Calculated properties

r2SCAN meta-GGA predicts that H interstitial in amorphous In-Ga-Zn-O (In:Ga:Zn = 5:1:3) (mean over samples) (remark: a learned potential made the glass; not checked against measurements; the RPA puts such levels lower in energy; some of its traps are shallow in r2SCAN, and may ionise in a larger cell) has an energy separation EC − ET for the +1/-1 transition between the lowest-energy sites of the two charge states of -1.08 eV. RPBE//r²SCAN+rVV10 predicts that the reaction Al* + F* + H2(g) → AlH* + HF(g) at a top Al atom (originally bonded to 3 F and 3 O) on fluorinated alpha-Al2O3(0001), 10.2 F/nm² (in a rebuilt form of the surface, 1.37 nm² cell) (remark: not checked against measurements; a state may be metastable; the starting site has a lower form; the surface has many rebuilt forms, and lower ones may exist) has a ligand-uptake reaction energy of 1.53 eV. r2SCAN meta-GGA predicts that a Ga atom (bonded to 4 O; 2.80 Å from the defect) at an O vacancy holding one H (charge +1; as H on metal; the missing O was bonded to 1 In, 1 Ga and 1 Zn; nearest metals Ga at 1.7 Å, Zn at 2.0 Å, In at 2.3 Å, Ga at 2.8 Å and Ga at 3.3 Å) in underdense amorphous InGaZnO4 of density 5.53 g/cm³ (remark: such values missed their lab check; a learned potential made the glass; includes a lasting rearrangement of the glass) has a ⁷¹Ga quadrupolar coupling constant C_Q of 16.3 MHz and an electric-field-gradient (EFG) asymmetry η of 0.46. rev-vdW-DF2//r²SCAN+rVV10 predicts that the reaction Hf(acac)2* + 2 F* → Hf vacancy + HfF2(acac)2(g) at a top Hf atom (originally bonded to 6 F) on HfF4 in amorphous form (1.39 nm² cell) (remark: not checked against measurements; a state may be metastable; one site of one small amorphous model) has a desorption energy (E_des) of the etch product of 2.74 eV. ωB97X-D3(BJ) gives gaseous SiCl(NMe2)⁺ (doublet, cation of: chloro(dimethylamido)silicon) a zero-point vibrational energy of 2.336 eV. r2SCAN meta-GGA predicts that an In atom (bonded to 6 O; 3.68 Å from the defect) at an O vacancy holding one H (charge -1; as H on metal; the missing O was bonded to 3 In and 1 Zn; nearest metals Zn at 1.8 Å, In at 1.8 Å, In at 2.2 Å, Zn at 2.9 Å and In at 3.2 Å) in amorphous indium zinc oxide with an atomic In:Zn ratio of 2:1 (remark: not checked against measurements; a learned potential made the glass; it may ionize in a larger cell; metals trap two of the electrons, and in HSE06 such forms are almost never as stable as charge +1; without the cell's charged background, about 0.2 eV higher per unit of positive charge; with the core hole its sign may differ) has an initial-state ΔBE(In 1s) vs. the In mean in the defect-free film of 0.00 eV and an initial-state In 1s core-level binding energy shift relative to the same atom in the defect-free structure of 0.04 eV. RPBE//rev-vdW-DF2 predicts that Al(Me-AMD)(CH3)2 adsorbed on Al/Sc-terminated Al3Sc(111) (Me-amd: N,N'-dimethylacetamidinate) (remark: the same calculation in rev-vdW-DF2 missed its lab check) has an adsorption energy ΔE_ads (exothermic negative) of 0.33 eV and an E_form using solid Al and CH4, NH3 and H2 gases as references of 5.97 eV. r2SCAN meta-GGA predicts that an O atom (bonded to 1 In, 1 Ga and 1 Zn at 1.83 to 2.09 Å) in amorphous InGaZnO_x (In/Ga/Zn molar ratio 1/3/2) (defect-free, quenched sample 3) (remark: such values missed their lab check; a learned potential made the glass) has a ¹⁷O quadrupole coupling constant (C_Q) of 5.25 MHz and an electric-field-gradient (EFG) asymmetry η of 0.31. detailed balance with unit sticking on r²SCAN+rVV10//rev-vdW-DF2 gives SiH3N(CH3)2 adsorbed on the Si-terminated (112) surface of tetragonal WSi2 (remark: the same calculation in rev-vdW-DF2 missed its lab check on binding energies) a log10 of the desorption rate constant in s⁻¹ at 200 °C of 3.8, a log10 of the desorption rate constant in s⁻¹ at 300 °C of 6.2 and a log10 of the desorption rate constant in s⁻¹ at 400 °C of 7.9. transition-state theory on optB88-vdW//r²SCAN+rVV10 predicts that the reaction [C2H3O2]* + Mo(C6H6)2 → [C2H3O2]Mo(C6H6)* + C6H6 at a full inhibitor layer of acetic acid (bound by AcOH + OH* → C2H3O2* + H2O; 3.4 per nm²), less one molecule per cell, on amorphous SiO2 with 4.1 OH/nm² (1.45 nm² cell, gas at 10 Pa) (remark: not checked against measurements; from a constrained structure, not a true saddle; one patch of a glass that a learned potential made; the slab has a lower form; with estimated vibrations) has an Arrhenius activation energy Ea with the adsorbed state as initial state, T = 250 °C of 1.52 eV and a log10(k/s⁻¹) from the adsorbed state at 250 °C of -2.6. HISS gives H_i in a-Ga-Zn-O (Ga:Zn = 5:1) (174-atom sample no. 1, Fermi level at the conduction band minimum, against ½H2) (remark: a learned potential made the glass; the activation energy is too high, to judge by measurements) a formation plus migration energy for long-range diffusion, from the lowest-energy site, charge state +1 of 1.29 eV. r²SCAN+rVV10//rev-vdW-DF2 predicts that the reaction BN(C(CH3)(NCH3))(CH3)* → Me-amd* + B* on Cu(111) (Me-amd: N,N'-dimethylacetamidinate) (remark: the same calculation in rev-vdW-DF2 missed its lab check) has an intrinsic activation energy of the surface step, from the adsorbed reactant of 1.98 eV. detailed balance with unit sticking on optB88-vdW//rev-vdW-DF2 predicts that Mo(CO)6 adsorbed on Mo/N-terminated β-Mo2N(001) (remark: the same calculation in rev-vdW-DF2 missed its lab check on binding energies) has a log10 of the desorption rate constant in s⁻¹ at 200 °C of -17.2, a log10 of the desorption rate constant in s⁻¹ at 300 °C of -10.8 and a log10 of the desorption rate constant in s⁻¹ at 400 °C of -6.3. DD-RSH-CAM gives the point defect B_Mo in 2H-molybdenum(IV) selenide a minimum B–Se interatomic distance in charge state +1 of 2.03 Å, a magnitude of the B displacement from its lattice site for defect charge +1 of 0.91 Å, a minimum B–Se interatomic distance in charge state 0 of 2.03 Å, a magnitude of the B displacement from its lattice site for defect charge 0 of 0.92 Å, a minimum B–Se interatomic distance in charge state -1 of 2.03 Å and a magnitude of the B displacement from its lattice site for defect charge -1 of 0.92 Å. RPBE ΔSCF on r²SCAN+rVV10 geometries predicts that a Mo atom (in Cl2Mo; bonded to 2 Cl, and to 4 Mo of the surface) of the adsorbed product of the step MoCl3* → MoCl2* + Cl* (earlier: MoCl5 dissociates at its bond to Cl, then the fragment gives Cl to the face) on bare (110)-oriented molybdenum surface (coverage 0.89 per nm²) (remark: not checked against measurements; the product may have lower forms; less sure for a transition metal in a compound) has a Mo 3d5/2 chemical shift ΔEB referenced to Mo with 6 C neighbours in hexacarbonylmolybdenum vapour after adding the work function of the surface without the adsorbate of -2.86 eV. scalar-relativistic MP2 gives a free pair of neutral lutetium and iridium atoms (lowest electronic state found, head-on collision, by centre-of-mass energy) (remark: not checked against measurements; lacks spin-orbit coupling, which matters here; far from CCSD(T), as second order isn't enough) a turning-point distance for a collision energy of 1 eV of 1.667 Å and a turning-point distance for a collision energy of 3 eV of 1.632 Å. PBEsol on rescaled r²SCAN geometries predicts that the point defect F_i in cubic rhodium aluminide (Pm-3m) (most stable site, F next to 2 Al, F taken from HF with release of H2) (remark: not checked against measurements) has an energy of solution ΔE_sol (ZPE not included) of 3.87 eV and an E_sol incl. r2SCAN ZPE of 3.82 eV. r²SCAN+rVV10 predicts that the reaction Zr(Me2amd)2* + 2 F* → Zr vacancy + ZrF2(Me2amd)2(g) (Me2amd = N,N'-dimethylacetamidinate) at a top Zr atom (originally bonded to 6 F) on β-ZrF4(100) surface (1.54 nm² cell) (remark: not checked against measurements; a state may be metastable) has a desorption energy (E_des) of the etch product of 4.34 eV. ωB97M-V//ωB97X-D3(BJ) gives the gas-phase dissociation SbHMe → SbH + CH3 (remark: not checked against measurements) a BDE at 0 K of 2.23 eV. r²SCAN on HSE06 geometries predicts that the point defect P_Al in w-aluminium nitride (charge -3, spin 1/2, about C1 symmetry, nucleus: Al with 4 N at 1.85 to 1.90 Å, 4.67 Å from the atom with the most spin) (remark: this charge is never the stable one) has a ²⁷Al nuclear quadrupole coupling constant (NQCC) of -3.11 MHz and a net unpaired spin inside the atomic Voronoi polyhedron of 0.007 electrons. HSE06 hybrid DFT predicts that the point defect N_i in CuAu-I GaAlAs2 (an ordered alloy) (remark: a lower state may be missing; a charge may not be stable; this method missed its lab check) has a maximum stable charge state of 1 e. DFT-LDA gives polar orthorhombic (Pca21) ZrO2 with Ce on 12.5% of the cation sites ((111) film at -2% biaxial strain, one quasi-random Zr28Ce4O64 cell) (remark: not checked against measurements) a direction-averaged clamped-strain static permittivity of 29.5, an out-of-plane static relative permittivity of the film, strain-clamped of 28.7, a direction-averaged optical permittivity of 5.80, an εa at fixed strain (static, long axis) of 22.6, a clamped static relative permittivity along b of 28.3 and an εcc(0) at fixed strain, c being the polar axis of 37.4. PBEsol + Boltzmann transport with a constant mean free path predicts that hexagonal Ir6Sn5B2 (P-62m) (r2SCAN structure) (remark: the same calculation in r2SCAN missed its lab check) has an ordinary Hall coefficient R0 at 295 K in a weak field parallel to a (negative for electron-like carriers) of 1.57 ×10⁻¹⁰ m³/C, an ordinary Hall resistivity per unit field ρH/B at 295 K for weak B along c (negative for electron-like conduction) of 0.150 ×10⁻¹⁰ m³/C and an orientationally averaged weak-field ordinary Hall coefficient at 295 K of 1.10 ×10⁻¹⁰ m³/C. rev-vdW-DF2//r²SCAN+rVV10 predicts that the etch reaction YF3(s) + Hhfac(g) → YF2(hfac)(g) + HF(g) of bulk solid phase of YF3 (Pnma) (remark: only r2SCAN+rVV10 has a lab check's verdict) has an overall reaction energy per removed atom of 3.39 eV.